Computed values

La8PdTa6MoO32(001) surface (P1, No. 1) was studied in DFT (r2SCAN) (remark: may be polar), where its surface energy per unit area equals 1.13 J m⁻².
Al3AsSe6 (P31m, No. 157) was studied in r2SCAN+rVV10, where its E_f equals -0.74 eV/atom.
Cu15O16 (P-1, No. 2) was studied in r2SCAN+U+rVV10, where its bulk modulus B equals 105 GPa.
Within HSE06+D3, LiCuZnGeS4 (I-4, No. 82) is found to have a magnetic moment per atom of 0.00 μ_B/atom.